Si (Fd-3m, No. 227), ordered Se-for-Si substitution (1 per 16 Si sites), F-43m Si₁₅Se cell, zero net charge, [111] tensile loading, transverse and shear stresses relaxed; DFT-r2SCAN; strain perpendicular to both the pulling direction and [1-10] at 1% axial extension -0.3 %; strain perpendicular to both the pulling direction and [1-10] at 2.5% axial extension -0.7 %; strain perpendicular to both the pulling direction and [1-10] at 3.1% axial extension -0.8 %; strain perpendicular to both the pulling direction and [1-10] at 3.8% axial extension -0.9 %; strain perpendicular to both the pulling direction and [1-10] at 4.1% axial extension -1.0 %
monoclinic ZrO₂ (P2₁/c, No. 14), Zr interstitial, charge -1, spin 1/2, about C1 symmetry, nucleus: Zr with 7 O at 2.04 to 2.34 Å, 4.19 Å from the atom with the most spin; PBEsol on HSE06 geometries (remark: hardly checked against measurements for such a metal; the orbital term is left out, and may be large; the isotropic part lacks core polarization); axial hyperfine parameter b of ⁹¹Zr (defined by A∥ = a + 2b) 0.62 MHz
O at the (21-31) twin GB in Ru (hcp), interstitial dopant, areal concentration 1.07×10¹⁸ m⁻²; PBEsol + Landauer transport (remark: the same calculation in r2SCAN missed its lab check on pure metals' clean boundaries; may not be converged); ΔγGB (specific resistance change from the clean GB) 0.053 fΩ m²; specific resistance 0.820 fΩ m²; mean electron reflectivity 55.3 %; conductance per area from the Landauer formula 0.6745 ×10¹⁵ S/m²
amorphous phase of InGaZnO₄ (270 K/ps quench), In atom (bonded to 6 O; 3.48 Å from the defect) at an O vacancy holding one H (charge -1; as H on metal; the missing O was bonded to 1 In, 1 Ga and 2 Zn; nearest metals Ga at 1.9 Å, Zn at 2.4 Å, Zn at 2.5 Å, In at 2.9 Å and Ga at 3.4 Å); HSE06 on r2SCAN geometries (remark: such values missed their lab check, which had only other elements; a learned potential made the glass; it may ionize in a larger cell; metals trap two of the electrons, and in HSE06 such forms are almost never as stable as charge +1; the sign means little, as η is near 1); indium-115 quadrupolar coupling C_Q 163 MHz
N-doped Si₃Ge (P-4m2, 2.08% of Si sites substituted, 7.5×10²⁰ cm⁻³), ordered alloy, periodic array of neutral dopants, site beside 4 Si, at the undoped r2SCAN lattice, site symmetry m, no spin-orbit coupling; LAK on r2SCAN geometries (remark: not checked against measurements; other states lie between the host-like edges); calculated change in the gap between the host-like VBM and CBM on doping 0.051 eV
clean Co(0001), reaction Ru(tmm)(CO)3 → C7H5O3Ru* + H* (by C-H scission; Ru(tmm)(CO)3 = tricarbonyl(trimethylenemethane)ruthenium) at a full inhibitor layer of (dimethylamino)trimethylsilane (bound by SiMe3(NMe2) → SiC5H14N* + ½ H2; 2.0 per nm²), less one molecule per cell,, in-plane cell area 1.47 nm², pressure of the gas 10 Pa; transition-state theory on optB88-vdW//r2SCAN+rVV10 (remark: not checked against measurements; an unconfirmed saddle; with estimated vibrations); Arrhenius activation energy Ea with the adsorbed state as initial state, T = 250 °C 0.62 eV; log10 of the surface reaction rate constant relative to the adsorbed state, k in s⁻¹, T = 250 °C 6.9; log10 of the reaction probability per surface collision at 250 °C 0.0
P42/mnm phase of SnO₂ in which zirconium substitutes for 3.12% of the tin atoms (8.6×10²⁰ dopants per cm³), neutral dopants arranged periodically, fixed undoped r2SCAN cell, without spin-orbit interaction; TASK on r2SCAN geometries (remark: not checked against measurements); v_doped/v_undoped (conduction band velocity, supercell folding corrected, at the filling level for one electron per dopant) 0.98; Bloch character of the unfolded conduction band at the filling level for one electron per dopant atom 96 %; contribution of zirconium orbitals to the conduction band at the hypothetical Fermi surface for one electron per dopant 0.3 %; percentage contribution of the replaced atom to the undoped conduction band, at the level it would fill to if each dopant gave one electron 1.7 %
NiI2 adsorbed on Ni/Si-terminated NiSi(111); optB88-vdW//rev-vdW-DF2 (remark: the same calculation in rev-vdW-DF2 missed its lab check on binding energies; some starts fell apart, so it may be short-lived); adsorption Gibbs free energy ΔG_ads(T, p) at T = 200 °C and p = 10 Pa, harmonic approximation -2.84 eV; adsorption Gibbs free energy ΔG_ads(T, p) at T = 300 °C and p = 10 Pa, harmonic approximation -2.57 eV; adsorption Gibbs free energy ΔG_ads(T, p) at T = 400 °C and p = 10 Pa, harmonic approximation -2.30 eV
wurtzite ZnO (P63mc), As on O's site, neutral, 1 unpaired electron; DFT-PBEsol; nearest-neighbor As–Zn distance (2 Zn atoms) 2.30 Å; d(As–Zn) for the 3rd nearest Zn atom 2.31 Å; distance between As and its 4th closest Zn neighbour 2.34 Å
a-SiO₂ (4.1 OH/nm²), reaction Mo(CO)6 → Mo(CO)5* + CO at a full inhibitor layer of pivalic acid (bound by tBuCOOH + OH* → C5H9O2* + H2O; 2.8 per nm²), less one molecule per cell,, in-plane cell area 1.45 nm², pressure of the gas 10 Pa; transition-state theory on rev-vdW-DF2//r2SCAN+rVV10 (remark: not checked against measurements; one patch of a glass that a learned potential made; the slab has a lower form; with estimated vibrations); log10 of the surface reaction rate constant relative to the adsorbed state, k in s⁻¹, T = 250 °C -0.6
the reaction Si3H8* → SiH3SiH2SiH2* + H* on Co/Si-terminated CoSi(100); harmonic transition-state theory on RPBE//rev-vdW-DF2 (remark: it probably has a faster way to split; no saddle was found on the path); log10 of the probability of reaction per surface impingement from the gas at 300 °C 0.0
fifth transition state in the aqueous cleavage of the Si-N bond of Si(NH2)3-NHSiH3 (a cluster model of silicon nitride) by acid hydrolysis with H3O⁺, 3 further explicit waters, etchant at 1 mol/L, associative path; at this point: H transfer; B3LYP-D4/C-PCM; Si–N_LG distance (LG: leaving group) 1.900 Å; modulus of the imaginary frequency ωi 606 cm-1